Simulation summary

When Sr(OH)Br [C2/m] is calculated with r²SCAN, the donor level depth EC − ED (hydrogenic model) is 178.42 meV, the effective Bohr radius of a hydrogenic donor is 6.8 angstrom and the static dielectric constant for point-charge screening is 6.5.
We ran r²SCAN on Ba3GeO5 [P4/ncc] and found that its donor level depth EC − ED (hydrogenic model) is 26.63 meV, its effective Bohr radius of a hydrogenic donor is 14.0 angstrom and its static dielectric constant for point-charge screening is 19.2.
When BaSbO2Cl [Cmcm] is calculated with r²SCAN, the donor level depth EC − ED (hydrogenic model) is 167.21 meV, the effective Bohr radius of a hydrogenic donor is 4.5 angstrom and the static dielectric constant for point-charge screening is 10.4.
When BaLuInO4 [Pnma] is calculated with r²SCAN+rVV10, the donor level depth EC − ED (hydrogenic model) is 28.66 meV, the effective Bohr radius of a hydrogenic donor is 16.5 angstrom and the static dielectric constant for point-charge screening is 15.1.
When NaLuO2 [C2/m] is calculated with r²SCAN, the donor level depth EC − ED (hydrogenic model) is 30.96 meV, the effective Bohr radius of a hydrogenic donor is 14.6 angstrom and the static dielectric constant for point-charge screening is 15.8.
We ran r²SCAN on RaZnOS [Cmcm] and found that its donor level depth EC − ED (hydrogenic model) is 19.93 meV, its effective Bohr radius of a hydrogenic donor is 24.8 angstrom and its static dielectric constant for point-charge screening is 14.4.
When ZrSn2O6 [Pbcn] is calculated with r²SCAN, the donor level depth EC − ED (hydrogenic model) is 27.27 meV, the effective Bohr radius of a hydrogenic donor is 16.4 angstrom and the static dielectric constant for point-charge screening is 15.9.
When Ga9Al7O24 [R3] is calculated with r²SCAN, the donor level depth EC − ED (hydrogenic model) is 39.56 meV, the effective Bohr radius of a hydrogenic donor is 14.8 angstrom and the static dielectric constant for point-charge screening is 12.2.
When orthorhombic PbZrO3 is calculated with r²SCAN, the donor level depth EC − ED (hydrogenic model) is 0.930 meV, the effective Bohr radius of a hydrogenic donor is 86.9 angstrom and the static dielectric constant for point-charge screening is 91.8.
We ran r²SCAN on LiCaH3 [Pm-3m] and found that its donor level depth EC − ED (hydrogenic model) is 14.25 meV, its effective Bohr radius of a hydrogenic donor is 20.8 angstrom and its static dielectric constant for point-charge screening is 24.3.
We ran r²SCAN on ThOSe [P4/nmm] and found that its donor level depth EC − ED (hydrogenic model) is 14.77 meV, its effective Bohr radius of a hydrogenic donor is 19.5 angstrom and its static dielectric constant for point-charge screening is 24.7.
We ran r²SCAN on LaGaGeO5 [Pbam] and found that its donor level depth EC − ED (hydrogenic model) is 33.06 meV, its effective Bohr radius of a hydrogenic donor is 15.9 angstrom and its static dielectric constant for point-charge screening is 13.6.
When Li7Mg2Ga7O16 [P2/m] is calculated with r²SCAN, the donor level depth EC − ED (hydrogenic model) is 36.86 meV, the effective Bohr radius of a hydrogenic donor is 13.2 angstrom and the static dielectric constant for point-charge screening is 14.6.
We ran r²SCAN on Zn4B6O13 [I-43m] and found that its donor level depth EC − ED (hydrogenic model) is 221.76 meV, its effective Bohr radius of a hydrogenic donor is 4.6 angstrom and its static dielectric constant for point-charge screening is 7.4.
We ran r²SCAN+rVV10 on BaIn2O4 [Pnma] and found that its donor level depth EC − ED (hydrogenic model) is 24.59 meV, its effective Bohr radius of a hydrogenic donor is 21.3 angstrom and its static dielectric constant for point-charge screening is 13.6.
We ran r²SCAN+rVV10 on BiCdO2Br [P21/m] and found that its donor level depth EC − ED (hydrogenic model) is 50.77 meV, its effective Bohr radius of a hydrogenic donor is 10.2 angstrom and its static dielectric constant for point-charge screening is 14.1.
When BaSrSnO4 [I4mm] is calculated with r²SCAN+rVV10, the donor level depth EC − ED (hydrogenic model) is 20.83 meV, the effective Bohr radius of a hydrogenic donor is 18.0 angstrom and the static dielectric constant for point-charge screening is 19.0.
When antiferroelectric orthorhombic PbHfO3 is calculated with GGA-PBEsol, the donor level depth EC − ED (hydrogenic model) is 0.880 meV, the effective Bohr radius of a hydrogenic donor is 97.3 angstrom and the static dielectric constant for point-charge screening is 85.6.
When LiGe2N3 [Cmc21] is calculated with r²SCAN, the donor level depth EC − ED (hydrogenic model) is 58.03 meV, the effective Bohr radius of a hydrogenic donor is 13.6 angstrom and the static dielectric constant for point-charge screening is 9.1.
When Ca3SiO5 [P4/ncc] is calculated with r²SCAN, the donor level depth EC − ED (hydrogenic model) is 65.96 meV, the effective Bohr radius of a hydrogenic donor is 8.5 angstrom and the static dielectric constant for point-charge screening is 13.1.
When BiInO3 [Pnma] is calculated with r²SCAN, the donor level depth EC − ED (hydrogenic model) is 5.46 meV, the effective Bohr radius of a hydrogenic donor is 27.2 angstrom and the static dielectric constant for point-charge screening is 49.5.
When Mg2Zn5Ge4TeO18 [P3] is calculated with GGA-PBEsol, the donor level depth EC − ED (hydrogenic model) is 22.77 meV, the effective Bohr radius of a hydrogenic donor is 22.4 angstrom and the static dielectric constant for point-charge screening is 14.1.
We ran r²SCAN on Lu3Ga5O12 [Ia-3d] and found that its donor level depth EC − ED (hydrogenic model) is 32.24 meV, its effective Bohr radius of a hydrogenic donor is 16.8 angstrom and its static dielectric constant for point-charge screening is 13.2.
When KLaO2 [R-3m] is calculated with r²SCAN, the donor level depth EC − ED (hydrogenic model) is 81.82 meV, the effective Bohr radius of a hydrogenic donor is 5.5 angstrom and the static dielectric constant for point-charge screening is 16.9.